Simulation summary

Cu(hfac)(vtms) adsorbed on Al-terminated θ-CuAl2(001), hfac: hexafluoroacetylacetonate, vtms: vinyltrimethylsilane, SiC5H12
functional: rev-vdW-DF2
shortest bond from adsorbate Cu to surface Al: 2.44 Å
shortest bond from adsorbate O to surface Al: 1.82 Å
shortest bond from adsorbate C to surface Al: 2.19 Å
longest Cu-C bond length within the adsorbate: 2.09 Å
longest C-C bond length within the adsorbate: 1.52 Å
longest C-Si bond length within the adsorbate: 1.89 Å